{"formula": "PbSi₇", "sg": "Cmm2, #35", "xc": "PET-OMAD-S (machine-learned potential)", "remark": "without LO-TO splitting", "top zone-centre optical mode [1/cm]": 489}
{"formula": "Cs2NaInI4", "sg": "P2/m", "case": "+3% biaxial strain in the (001) plane, other dimensions held", "xc": "r2SCAN", "remark": "without LO-TO splitting", "top zone-centre optical mode [1/cm]": 95}
{"formula": "Ba₃P₂Se₈", "sg": "R-3m, #166", "xc": "r2SCAN", "remark": "without LO-TO splitting", "top zone-centre optical mode [1/cm]": 446}
{"formula": "GaAlIn₂Te₃Se", "sg": "Cm, #8", "xc": "r2SCAN", "computed band gap Eg [eV]": 0.6}
{"formula": "BiLaO₂Se", "sg": "I4mm, #107", "xc": "LDA", "electron effective mass m* [m_e]": 0.24}
{"formula": "SiWCN", "sg": "P3m1, #156", "xc": "PET-OMat-S (machine-learned potential)", "heat of formation [eV per atom]": -0.1}
{"formula": "Ga2AlP2As", "sg": "I-4m2", "xc": "WC", "minimum optical phonon frequency ω_min at the Γ point (imaginary modes negative) [1/cm]": 79.97}
{"formula": "MnScKCl₆", "sg": "P312, #149", "xc": "TASK", "highest spin moment of any atom [Bohr magnetons]": 4.638}
{"formula": "L10 MnPd", "sg": "P4/mmm", "case": "-2.25% uniaxial strain along [110]", "xc": "HSE06", "computed band gap Eg [eV]": 0.0}
{"formula": "In₆Hf", "sg": "Fm-3m, #225", "xc": "rMS-RPBEl", "average DOS within approximately ±0.2 eV of the Fermi level [states/eV per atom]": 0.445}
{"formula": "CaMgSe2", "sg": "R3m", "xc": "PBEsol", "remark": "without LO-TO splitting", "top zone-centre optical mode [1/cm]": 306}
{"formula": "LaCuAu2", "sg": "I4/mmm", "xc": "vdW-DF-C09", "remark": "without LO-TO splitting", "top zone-centre optical mode [1/cm]": 163}
{"formula": "In₄PAs₃", "sg": "Pmm2, #25", "xc": "r2SCAN+D3(BJ)", "computed minimum direct band gap [eV]": 0.366}
{"formula": "SnFe₂Si₃", "sg": "I4mm, #107", "xc": "PET-OMat-S (machine-learned potential)", "polycrystalline transverse sound velocity [km s⁻¹]": 3.560, "elastic-constant Debye temperature TD [K]": 486.6}
{"formula": "Pt₂Se₃Te", "sg": "P3m1, #156", "case": "uniaxial strain ∥ [1-100]: -1%", "xc": "r2SCAN+D3(BJ)", "computed band gap Eg [eV]": 0.0}
{"formula": "B19 VPt", "sg": "Pmma", "xc": "r2SCAN", "average DOS within approximately ±0.2 eV of the Fermi level [states/eV per atom]": 0.972, "avg. Fermi velocity vF [10⁵ m/s]": 3.335}
{"formula": "Mg3Zn2Te5", "sg": "I-4m2", "xc": "r2SCAN+D3(BJ)", "computed minimum direct band gap [eV]": 2.300}
{"formula": "Zn₄Hg₄Se₅S₃", "sg": "P1, #1", "xc": "PBEsol", "computed band gap Eg [eV]": 0.2}
{"formula": "CoRuSc₂", "sg": "Fm-3m, #225", "xc": "vdW-DF3-opt1", "average DOS within approximately ±0.2 eV of the Fermi level [states/eV per atom]": 0.571, "avg. Fermi velocity vF [10⁵ m/s]": 5.609}
{"formula": "L12 Pd3Sn", "sg": "Pm-3m", "case": "+3% biaxial strain in the (110) plane, other dimensions held", "xc": "HISS", "total energy per atom referenced to zero strain [meV atom⁻¹]": 31.08, "mean in-plane stress σ∥ (positive = tensile) [GPa]": 8.932}
{"formula": "2H-TaS₂", "sg": "P6₃/mmc, #194", "case": "-1.5% isotropic strain within the (0001) plane", "xc": "HSEsol", "computed band gap Eg [eV]": 0.0}
{"formula": "L12 TaCo3", "sg": "Pm-3m", "case": "+1.6% biaxial strain in the (111) plane", "xc": "r2SCAN", "average DOS within approximately ±0.2 eV of the Fermi level [states/eV per atom]": 0.717, "avg. Fermi velocity vF [10⁵ m/s]": 2.895, "total energy per atom referenced to zero strain [meV atom⁻¹]": 10.59, "mean in-plane stress σ∥ (positive = tensile) [GPa]": 8.737}
{"formula": "TiSrF₆", "sg": "Fm-3m, #225", "xc": "PBEsol", "remark": "doubtful", "electron effective mass m* [m_e]": 4.87}
{"formula": "Sn₂Be₂PAs₃", "sg": "C2, #5", "xc": "mBJ", "electron effective mass m* [m_e]": 0.34}